First-principles data

Task: estimate the r2SCAN+rVV10 result for the etch step (*O)2Si(CH3)2 + HF(g) → (*O)SiF(CH3)2 + *OH (HF breaking the Si-O back bond) on amorphous SiO2 surface bearing 4.1 Si-CH3 groups per square nanometer (central Si with r(Si–O) = 1.64, 1.65 Å and r(Si–C) = 1.84, 1.85 Å before reaction, scissile bond 1.65 Å, A_cell = 1.45 nm²) (remark: may include the release of crowding strain; one patch of a glass that a learned potential made; one site of one small amorphous model; charges from the smooth valence density).
Answer: total QTAIM charge of the gas-derived atoms with the reaction products adsorbed -0.19 e